WMo3S8 [Pmm2], at 4.5 GPa
functional: PBE+D3(BJ)
calculated Eg^dir: 1.268 eV